formula  space group  case  theory  calculated band gap [eV]  measured
ScTeCl  -  isolated sheet, +1.2% in-plane uniaxial strain perpendicular to the shortest lattice vector  hybrid DFT (HSE06)  3.0  -
rhombohedral Li2SnWO6  R3  -  PBEsol0  4.6  -
ZrNbC2  Pmmn  -  DFT (r2SCAN)  0.0  -
tetragonal Sr2TiZrO6  P4/mmm  -  DFT-PBE  1.8  -
tetragonal PbSn4S2Te3  I4mm  -  HSEsol  0.3  -
2H-WTe2  -  -  GW (G₀W₀@PBE)  1.2  WTe2 (1T'): band gap 0.06 eV (monolayer, film, epitaxial, approximate, spin-orbit gap, STS and ARPES)
tetragonal MnRu2Al  I4/mmm  under biaxial strain of -1% in the (001) plane  r2SCAN+rVV10  0.0  -
FeB-type TiSi  Pnma  +3% biaxial strain in the (010) plane  DFT-PBEsol  0.0  unstrained TiSi (Pnma): band gap 0 eV (metallic, no gap)